Computed values

## interstitial hydrogen in amorphous InGaZnO$_4$ quenched at 3 K/ps, 168-atom cell, configuration 4
HSE06 (relaxed in HSE06) results
remark: a learned potential made the glass; not checked against measurements; the RPA puts such levels lower in energy
transition level below conduction band (+1/-1, between each charge's most stable site, counting only the hydride at -1): -0.90 eV
transition level below conduction band (+1/-1, between each charge's most stable site): -0.71 eV